{"formula": "Ni2InSn3", "sg": "P-4m2", "xc": "r²SCAN", "density of states within about 0.4 eV of the Fermi level [states/eV per atom]": 0.335, "energy relative to the Pn-3m order [meV/atom]": 0.977}
{"formula": "Zr8NiRuGa2", "sg": "P422", "xc": "r²SCAN", "remark": "doubtful: the average over energy may be far from the value at the Fermi level itself, and can even change the other way", "density of states within about 0.4 eV of the Fermi level [states/eV per atom]": 1.146}
{"formula": "Ag4TeSe2", "sg": "P1", "case": "uniaxial strain ε = -1% along [100]", "xc": "r²SCAN", "density of states within about 0.4 eV of the Fermi level [states/eV per atom]": 0.113}
{"formula": "NaFeH3", "sg": "P63/mmc", "case": "parallel (FM) spin order", "xc": "GGA-PBEsol", "density of states within about 0.4 eV of the Fermi level [states/eV per atom]": 0.417, "spin polarisation near the Fermi level [%]": -55.54, "largest spin moment on one atom [μB]": 1.782}
{"formula": "RbLi2CrO4", "sg": "I-42m", "case": "non-spin-polarized", "xc": "r²SCAN", "density of states within about 0.4 eV of the Fermi level [states/eV per atom]": 0.653, "energy relative to the ferromagnetic start [meV per Cr atom]": 558.5}
{"formula": "GeIn4STe6", "sg": "P-3m1", "xc": "HSE", "density of states within about 0.4 eV of the Fermi level [states/eV per atom]": 0.151}
{"formula": "Mo2Pt2Se5Te3", "sg": "Pm", "xc": "vdW-DF3-opt1", "density of states within about 0.4 eV of the Fermi level [states/eV per atom]": 0.619}
{"formula": "Fe6PtPd", "sg": "C2/m", "case": "ordered C2/m structure", "xc": "r²SCAN", "remark": "doubtful: it relaxed to a cell whose proportions differ from the given one's by over 8%", "density of states within about 0.4 eV of the Fermi level [states/eV per atom]": 0.699, "spin polarisation near the Fermi level [%]": -63.39, "largest spin moment on one atom [μB]": 3.114}
{"formula": "Ga3Al3N5Sb", "sg": "Pmm2", "xc": "r²SCAN", "density of states within about 0.4 eV of the Fermi level [states/eV per atom]": 0.097}
{"formula": "CrZn3", "sg": "I4/mmm", "case": "spins alternating (100) planes", "xc": "r²SCAN", "density of states within about 0.4 eV of the Fermi level [states/eV per atom]": 0.472, "largest spin moment on one atom [μB]": 3.560, "energy relative to the ferromagnetic start [meV per Cr atom]": 107.5}
{"formula": "MgTi2O4", "sg": "Cmcm", "case": "+1.5% biaxial strain in the (001) plane", "xc": "GGA-PBEsol", "density of states within about 0.4 eV of the Fermi level [states/eV per atom]": 0.437, "energy relative to the unstrained cell [meV/atom]": 5.227, "mean in-plane stress, positive in tension [GPa]": 5.931}
{"formula": "La6GeTe3S2", "sg": "C2/m", "xc": "GGA-PBEsol", "density of states within about 0.4 eV of the Fermi level [states/eV per atom]": 0.478}
{"formula": "La8Sb3As2S3", "sg": "C2/m", "case": "uniaxial strain ε = -1% along [001]", "xc": "GGA-PBEsol", "density of states within about 0.4 eV of the Fermi level [states/eV per atom]": 0.380, "energy relative to the unstrained cell [meV/atom]": 0.724, "uniaxial stress, positive in tension [GPa]": -0.780}
{"formula": "UPt4B", "sg": "P6/mmm", "xc": "WC", "density of states within about 0.4 eV of the Fermi level [states/eV per atom]": 1.377, "spin polarisation near the Fermi level [%]": 74.11, "largest spin moment on one atom [μB]": 2.053}
{"formula": "Pd2Pt13", "sg": "P-1", "xc": "HSE", "density of states within about 0.4 eV of the Fermi level [states/eV per atom]": 1.224}
{"formula": "TaPt3Se8", "sg": "C2/m", "case": "uniaxial strain ε = +1.6% along [001]", "xc": "rMS-RPBEl", "density of states within about 0.4 eV of the Fermi level [states/eV per atom]": 0.281}
{"formula": "Zr3Co4Si4", "sg": "Immm", "case": "-2.4% biaxial strain in the (001) plane, other dimensions held", "xc": "r²SCAN", "density of states within about 0.4 eV of the Fermi level [states/eV per atom]": 0.609, "mean in-plane stress, positive in tension [GPa]": -12.28}
{"formula": "ZrTaCSn", "sg": "P3m1", "xc": "AM05", "density of states within about 0.4 eV of the Fermi level [states/eV per atom]": 0.449}
{"formula": "TiV3O8", "sg": "Pm", "case": "+3.6% shear, axes [100] and [010]", "xc": "GGA-PBEsol", "density of states within about 0.4 eV of the Fermi level [states/eV per atom]": 0.360, "spin polarisation near the Fermi level [%]": 73.29, "largest spin moment on one atom [μB]": 1.066, "energy relative to the unstrained cell [meV/atom]": 1.522, "shear stress [GPa]": 0.858}
{"formula": "IrCu12Ga3", "sg": "P4/mmm", "case": "on the lattice of IrNi12Ga3", "xc": "GGA-PBEsol", "density of states within about 0.4 eV of the Fermi level [states/eV per atom]": 0.311}
{"formula": "NbB2F8", "sg": "C2/m", "case": "same cell size and shape as VB2F8", "xc": "LDA", "density of states within about 0.4 eV of the Fermi level [states/eV per atom]": 0.738}
{"formula": "Ti3Rh6SnGe2", "sg": "Immm", "xc": "HSE", "density of states within about 0.4 eV of the Fermi level [states/eV per atom]": 0.240}
{"formula": "Mn5Al3", "sg": "I4/mcm", "xc": "GGA-PBEsol", "density of states within about 0.4 eV of the Fermi level [states/eV per atom]": 0.848, "spin polarisation near the Fermi level [%]": 9.06, "largest spin moment on one atom [μB]": 2.166}
{"formula": "Ag3TeSe4", "sg": "C2/m", "case": "C2/m chemical order, 42% hetero-pairs", "xc": "r²SCAN", "density of states within about 0.4 eV of the Fermi level [states/eV per atom]": 0.425}
{"formula": "Ti5Te6Se2", "sg": "C2/m", "xc": "GGA-PBEsol", "density of states within about 0.4 eV of the Fermi level [states/eV per atom]": 0.719, "spin polarisation near the Fermi level [%]": 8.54, "largest spin moment on one atom [μB]": 0.312}
{"formula": "Ta2MoSi2C5", "sg": "P3m1", "xc": "GGA-PBEsol", "density of states within about 0.4 eV of the Fermi level [states/eV per atom]": 0.409}
{"formula": "Sc2Co3Al", "sg": "P63/mmc", "xc": "r²SCAN", "remark": "doubtful: a missing or small moment may come from starting with too little spin, or none", "density of states within about 0.4 eV of the Fermi level [states/eV per atom]": 1.124, "shear modulus (Hill average) [GPa]": 58.28, "Young's modulus (Hill average) [GPa]": 154.6, "elastic constant C11 [GPa]": 257.3, "elastic constant C12 [GPa]": 88.18, "elastic constant C13 [GPa]": 101.3}
{"formula": "PdAgZnAl", "sg": "F-43m", "xc": "GGA-PBEsol", "density of states within about 0.4 eV of the Fermi level [states/eV per atom]": 0.275}
{"formula": "In8C4S2TeSe", "sg": "Imm2", "xc": "HSE", "density of states within about 0.4 eV of the Fermi level [states/eV per atom]": 0.148}
{"formula": "Cr6FeCoB4", "sg": "Amm2", "case": "+1.6% biaxial strain in the (001) plane, other dimensions held", "xc": "GGA-PBEsol", "density of states within about 0.4 eV of the Fermi level [states/eV per atom]": 0.793, "energy relative to the unstrained cell [meV/atom]": 10.13, "mean in-plane stress, positive in tension [GPa]": 11.16}
{"formula": "TaPd9Ga2", "sg": "I4/mmm", "case": "I4/mmm chemical order, 56% hetero-pairs", "xc": "GGA-PBEsol", "density of states within about 0.4 eV of the Fermi level [states/eV per atom]": 0.465, "energy relative to the P4/mmm order [meV/atom]": 4.902}
{"formula": "Au6Sn2Bi3Sb", "sg": "Amm2", "case": "uniaxial strain ε = -0.8% along [001]", "xc": "HSE", "density of states within about 0.4 eV of the Fermi level [states/eV per atom]": 0.364, "energy relative to the unstrained cell [meV/atom]": 0.532, "uniaxial stress, positive in tension [GPa]": -0.758}